Computed values

| formula | symmetry | functional | result |
|---|---|---|---|
| V-Co-Ru compound V4CoRu5 | P4/mmm | r²SCAN | unscreened Drude ħω_p 4.18 eV; unscreened plasma energy (minimum over polarisation directions) 3.04 eV; lowest plasmon energy ħω_pl 10.84 eV; solar absorptivity of the opaque material 36 %; daylight transmittance of a 10 nm film 10 %; energy width ΔE of the hyperbolic window 0.00 eV |
| Li-Pd-Sn compound Li2Pd5Sn | I4/mmm | r²SCAN | per-atom electron population of the occupied Pd(4d) states 9.4; centroid of the occupied Pd 4d PDOS (EF = 0) -2.77 eV; per-atom electron population of the occupied Sn(5s) states 1.3; centroid of the occupied Sn 5s PDOS (EF = 0) -8.33 eV; per-atom electron population of the occupied Sn(5p) states 2.7; centroid of the occupied Sn 5p PDOS (EF = 0) -3.97 eV |